{"compound": "ScCrO3", "space_group": "R3c", "system": "no spin", "method": "GGA-PBE", "lattice constant a [Å]": 5.113, "lattice parameter c [Å]": 13.81, "crystallographic density Dx [g/cm^3]": 4.619, "mean nearest-neighbour distance [Å]": 1.969}
{"compound": "Cs2Pb2Cl5Br", "space_group": "Cmmm, No. 65", "method": "GGA-PBEsol", "lattice constant a [Å]": 11.24, "b-axis length [Å]": 11.55, "lattice parameter c [Å]": 5.588, "crystallographic density Dx [g/cm^3]": 4.294, "mean nearest-neighbour distance [Å]": 2.986}